First-principles data

formula & symmetry & theory & result \\
\hline
Pd$_2$MgSi$_2$ & Fmmm & DFT (r2SCAN) & average atomic basin volume of magnesium from Bader analysis 6.7 Å³; average atomic basin volume of palladium from Bader analysis 20.7 Å³; average atomic basin volume of silicon from Bader analysis 16.8 Å³ \\
Y$_5$LaSe$_6$ & C2/m & DFT (r2SCAN) & average atomic basin volume of lanthanum from Bader analysis 22.9 Å³; average atomic basin volume of yttrium from Bader analysis 16.4 Å³; average atomic basin volume of selenium from Bader analysis 31.8 Å³ \\
Zn$_5$RhLa$_6$ & Immm & DFT (r2SCAN) & average atomic basin volume of lanthanum from Bader analysis 24.7 Å³; average atomic basin volume of rhodium from Bader analysis 29.5 Å³; average atomic basin volume of zinc from Bader analysis 26.4 Å³ \\
SnAlCu$_2$La & P4/nmm & DFT (r2SCAN) & average atomic basin volume of lanthanum from Bader analysis 22.7 Å³; average atomic basin volume of copper from Bader analysis 19.9 Å³; average atomic basin volume of aluminum from Bader analysis 12.9 Å³; average atomic basin volume of tin from Bader analysis 24.5 Å³ \\
Li2MgBr4 & Cmmm & DFT (r2SCAN) & average atomic basin volume of lithium from Bader analysis 4.0 Å³; average atomic basin volume of magnesium from Bader analysis 5.9 Å³; average atomic basin volume of bromine from Bader analysis 37.8 Å³ \\
agricolaite (K$_4$UO$_{11}$C$_3$) & - & DFT (r2SCAN) & average atomic basin volume of potassium from Bader analysis 19.5 Å³; average atomic basin volume of uranium from Bader analysis 14.2 Å³; average atomic basin volume of carbon from Bader analysis 3.4 Å³; average atomic basin volume of oxygen from Bader analysis 16.4 Å³ \\
In$_3$Zn$_8$La$_3$ & Immm & DFT (r2SCAN) & average atomic basin volume of lanthanum from Bader analysis 23.2 Å³; average atomic basin volume of zinc from Bader analysis 19.1 Å³; average atomic basin volume of indium from Bader analysis 25.4 Å³ \\
Ca$_3$Ba & Fm$\bar{3}$m & DFT (r2SCAN) & average atomic basin volume of barium from Bader analysis 43.4 Å³; average atomic basin volume of calcium from Bader analysis 48.8 Å³ \\
In2AmTe4 & Cccm & r²SCAN+rVV10 & average atomic basin volume of indium from Bader analysis 21.9 Å³; average atomic basin volume of americium from Bader analysis 25.9 Å³; average atomic basin volume of tellurium from Bader analysis 41.6 Å³ \\
InRbBr$_2$ & P4/mmm & r²SCAN+rVV10 & average atomic basin volume of rubidium from Bader analysis 28.1 Å³; average atomic basin volume of indium from Bader analysis 33.6 Å³; average atomic basin volume of bromine from Bader analysis 43.8 Å³ \\
CrRbF$_5$ & Pmc2$_1$ & r²SCAN+U & average atomic basin volume of rubidium from Bader analysis 25.5 Å³; average atomic basin volume of chromium from Bader analysis 6.5 Å³; average atomic basin volume of fluorine from Bader analysis 15.0 Å³ \\
La2RuIr3P4 & P-4m2 & DFT (r2SCAN) & average atomic basin volume of lanthanum from Bader analysis 19.1 Å³; average atomic basin volume of ruthenium from Bader analysis 16.7 Å³; average atomic basin volume of iridium from Bader analysis 18.9 Å³; average atomic basin volume of phosphorus from Bader analysis 14.6 Å³ \\
Al$_5$Ga$_4$Zn$_2$ & P$\bar{1}$ & DFT (r2SCAN) & average atomic basin volume of zinc from Bader analysis 17.5 Å³; average atomic basin volume of gallium from Bader analysis 19.8 Å³; average atomic basin volume of aluminum from Bader analysis 14.0 Å³ \\
Pd$_4$SrBa & F$\bar{4}$3m & DFT (r2SCAN) & average atomic basin volume of barium from Bader analysis 23.2 Å³; average atomic basin volume of strontium from Bader analysis 17.7 Å³; average atomic basin volume of palladium from Bader analysis 21.0 Å³ \\
C$_{16}$H$_{15}$ClN$_2$O$_6$ & P$\bar{1}$ & r²SCAN+rVV10 & average atomic basin volume of carbon from Bader analysis 9.2 Å³; average atomic basin volume of hydrogen from Bader analysis 5.4 Å³; average atomic basin volume of oxygen from Bader analysis 15.7 Å³; average atomic basin volume of nitrogen from Bader analysis 10.8 Å³; average atomic basin volume of chlorine from Bader analysis 31.4 Å³ \\
Ru$_4$MnTa$_5$ & P4/mmm & DFT (r2SCAN) & average atomic basin volume of tantalum from Bader analysis 13.7 Å³; average atomic basin volume of manganese from Bader analysis 13.5 Å³; average atomic basin volume of ruthenium from Bader analysis 18.0 Å³ \\